With r²SCAN, we obtain for Sc2ZrRh (Imm2) a density of states at the Fermi level of 0.80 per eV per atom.
With r²SCAN, we obtain for LaAu4Zn6 intermetallic (P-6m2) a density of states at the Fermi level of 0.41 per eV per atom.